Computed values

compound; space group; theory; remark; ΔH_mix relative to ScZr3N4 (Pm-3m) and ScHf3N4 (Pm-3m) [meV atom⁻¹]
ordered ScHf2.5Zr0.5N4; I4/mmm; rev-vdW-DF2; doubtful: it includes the strain energy of another functional's geometry; -1.900